Simulation summary

## monoclinic C6H4N2O4 [P21/c, no. 14], at 3 GPa
HISS results
electron effective mass: 1.87 m0